DFT results

Calculations on Na5TlS4 in P21/m, No. 11 with DFT-r2SCAN yield a main component Vzz of the EFG tensor at Tl of -3.52 ×10²¹ V/m² and a (Vxx − Vyy)/Vzz at the Tl site of 0.74.